ordered W0.5Mo0.5N in P3m1, -3% biaxial strain parallel to (0001); TPSS; DOS within ~0.2 eV of EF: 0.343 states/eV per atom
ordered Sn0.125Ge0.875 in P-43m; GGA-PBEsol; formation enthalpy: 0.03 eV atom⁻¹
BeHgS8Zn6 in P3m1; GGA-PBEsol; computed band gap: 1.21 eV
Au10KY in P6/mmm; GGA-PBEsol; average volume per atom: 20.2 Å³ per atom
half-Heusler TiPtGe in F-43m; PET-OMat-S+D3(BJ) (machine-learned potential); modulus of rigidity (Hill average): 49.22 GPa; VRH Young's modulus: 133.9 GPa; elastic tensor component C11: 198.1 GPa; elastic tensor component C12: 140.8 GPa; elastic tensor component C44: 70.75 GPa; isotropic Poisson ratio (VRH): 0.360
CoPt2RuSi4 in Pm; r²SCAN; net magnetization: 0.03 μB per atom
L10 FeNi; GGA-PBEsol; a-axis lattice constant: 2.467 Å; lattice constant c: 3.534 Å; density ρ: 8.841 g cm⁻³; average distance from each atom to its closest neighbor: 2.467 Å; shortest Ni–neighbor distance in the first coordination shell: 2.467 Å; first-shell Ni bond distance (max.): 2.483 Å [measured: a = 2.533, c = 3.582 Å (tetrataenite, tetraauricupride type, primitive tetragonal cell, Z=1); FeNi (tetrataenite, P4/mmm): density 8.275 g/cm³ (calculated from cell)]
Cd3Se8Sn5 in Fmm2; MACE-MPA-0 (machine-learned potential) (remark: doubtful: it includes the strain energy of another functional's geometry); formation enthalpy: -0.27 eV atom⁻¹